Simulation summary

formula, case, functional, remark, result
HfO2/nitrided-SiO2 gate stack on Si(001), Hf atom (bonded to 6 O at 1.93 to 2.32 Å; 5.0 Å into the amorphous HfO2 from the SiO2/HfO2 interface nearest the channel's upper face) in a stack, HSE06 ΔSCF, atoms' shifts narrowly missed their lab check; one small model of the interface; a final state kept from drawing electrons into an empty level; the frozen core made Hf's shifts 21% too large in test molecules, core-level Hf 4f binding-energy shift (relative to the mean line inside the amorphous HfO2) -0.21 eV
monoclinic-phase (001) HfO2 on top of a-SiO2, Hf atom (bonded to 7 O at 2.06 to 2.25 Å; 2.7 Å from the defect's centre; 4.1 Å into the monoclinic HfO2 from the interface) at interstitial H (charge +1; 5.6 Å into the monoclinic HfO2 from the interface) in a stack, HSE06 ΔSCF, atoms' shifts narrowly missed their lab check; one small model of the interface; the frozen core made Hf's shifts 21% too large in test molecules, core-level Hf 4f binding-energy shift (relative to the mean line inside the monoclinic HfO2 without the defect) 0.46 eV
(100)-oriented orthorhombic Hf0.5Zr0.5O2 on amorphous SiO2, Hf atom (bonded to 6 O at 2.01 to 2.72 Å and 1 F at 2.11 Å; bonded to the added F; 0.8 Å into the orthorhombic Hf0.5Zr0.5O2 from the interface) at an O vacancy with added F (charge -1; 0.7 Å into the orthorhombic Hf0.5Zr0.5O2 from the interface) in a stack, PBEsol ΔSCF on HSE06 geometries, atoms' shifts narrowly missed their lab check; one small model of the interface; the alloy is an ordered stand-in; the frozen core made Hf's shifts 21% too large in test molecules, core-level Hf 4f binding-energy shift (relative to the same atom without the defect) -0.35 eV; initial-state part of the Hf 4f shift (relative to the same atom without the defect) 0.27 eV; final-state (screening) part of the Hf 4f shift (relative to the same atom without the defect) -0.62 eV
amorphous HfO2/monolayer MoS2 stack, Hf atom (bonded to 5 O at 1.90 to 2.12 Å; 2.2 Å from the defect's centre; 5.2 Å into the amorphous HfO2 from the interface) at an O vacancy (charge +2; 3.1 Å into the amorphous HfO2 from the interface) in a stack, HSE06 ΔSCF on HSE06+D3(BJ) geometries, atoms' shifts narrowly missed their lab check; one small model of the interface; the frozen core made Hf's shifts 21% too large in test molecules, core-level Hf 4f binding-energy shift (relative to the mean line inside the amorphous HfO2 without the defect) 0.74 eV
amorphous HfO2/monolayer WS2 stack, Hf atom (bonded to 7 O at 2.03 to 2.26 Å; 2.7 Å from the defect's centre; 4.8 Å into the amorphous HfO2 from the interface) at interstitial H (charge +1; 5.8 Å into the amorphous HfO2 from the interface) in a stack, PBEsol ΔSCF on HSE06+D3(BJ) geometries, atoms' shifts narrowly missed their lab check; one small model of the interface; the frozen core made Hf's shifts 21% too large in test molecules, core-level Hf 4f binding-energy shift (relative to the same atom without the defect) 0.35 eV; initial-state part of the Hf 4f shift (relative to the same atom without the defect) 0.34 eV; final-state (screening) part of the Hf 4f shift (relative to the same atom without the defect) 0.01 eV